| Compound | Case | Theory | Remark | Result |
|---|---|---|---|---|
| amorphous InGaZnO4 of low density (4.75 g/cm³) | Zn atom (bonded to 4 O; 2.47 Å from the defect) at interstitial H (charge +1; as a hydroxyl; nearest metals Zn at 2.5 Å, In at 2.6 Å, Zn at 2.6 Å, In at 2.8 Å and In at 3.0 Å) | HSE06 on r²SCAN geometries | such values missed their lab check; a learned potential made the glass | C_Q(⁶⁷Zn) -24.5 MHz |
| amorphous InZnO_x (In/Zn = 1/3) | Zn atom (bonded to 3 O; to 4 O without the defect; 2.33 Å from the defect) at an O vacancy holding one H (charge +1; as H on metal; the missing O was bonded to 1 In and 3 Zn; nearest metals Zn at 1.9 Å, In at 2.1 Å, Zn at 2.3 Å, Zn at 2.8 Å and Zn at 3.2 Å) | r2SCAN | such values missed their lab check; a learned potential made the glass | C_Q(⁶⁷Zn) 51.9 MHz; ηQ 0.55 |
| amorphous GaZnO_x (Ga/Zn = 1/5) | Zn atom (bonded to 4 O; 2.99 Å from the defect) at interstitial H (charge +1; as a hydroxyl; nearest metals Zn at 2.6 Å, Zn at 2.7 Å, Zn at 2.8 Å, Zn at 3.0 Å and Zn at 3.0 Å) | r2SCAN | such values missed their lab check; a learned potential made the glass; includes a lasting rearrangement of the glass | C_Q(⁶⁷Zn) -19.8 MHz; ηQ 0.73 |
| amorphous In-Ga-Zn oxide (In:Ga:Zn = 1:1:4) | Zn atom (bonded to 4 O; 3.51 Å from the defect) at interstitial H (charge -1; as H on metal; nearest metals Zn at 1.6 Å, Zn at 1.8 Å, In at 2.9 Å, Zn at 3.0 Å and In at 3.3 Å) | r2SCAN | such values missed their lab check; a learned potential made the glass; usually not the lowest form at this charge | C_Q(⁶⁷Zn) 19.8 MHz; ηQ 0.37 |